Calculated properties

## TiIrSi2 (P21/m)
GGA-PBE results
density of electronic states g(E) within roughly 0.4 eV on either side of the Fermi level: 0.542 states/eV per atom

## MoNiSi (F-43m), Cu substituting for Ni, 1 in 8
rSCAN results
density of electronic states g(E) within roughly 0.4 eV on either side of the Fermi level: 0.625 states/eV per atom
DOS spin polarization near EF: 32.16 %
M_tot per cell: 14.98 μB
largest on-site spin moment: 1.589 μB

## Nb2GaC MAX phase (P63/mmc), neutral Nb vacancy, 32-atom cell
PW91 results
density of electronic states g(E) within roughly 0.4 eV on either side of the Fermi level: 0.418 states/eV per atom

## FeGa (Pm-3m)
r²SCAN results
density of electronic states g(E) within roughly 0.4 eV on either side of the Fermi level: 0.980 states/eV per atom
DOS spin polarization near EF: -71.39 %
largest on-site spin moment: 2.400 μB

## La₅Sb₃ (P6₃/mcm, No. 193), Ge at the Sb position, substituted fraction x = 1/12
GGA-PBE results
density of electronic states g(E) within roughly 0.4 eV on either side of the Fermi level: 1.051 states/eV per atom

## CuGaTe₂ (R3m, No. 160)
GGA-PBEsol results
remark: doubtful: the average over energy may be far from the value at the Fermi level itself, and can even change the other way
density of electronic states g(E) within roughly 0.4 eV on either side of the Fermi level: 0.201 states/eV per atom

## SnSi3Ge4 (P3m1), Bi substituting for Ge (site 3 of 4), 1 in 16
GGA-PBEsol results
density of electronic states g(E) within roughly 0.4 eV on either side of the Fermi level: 0.132 states/eV per atom

## La₂Mg₃Cd₅ (Amm2, No. 38)
GGA-PBEsol results
density of electronic states g(E) within roughly 0.4 eV on either side of the Fermi level: 0.703 states/eV per atom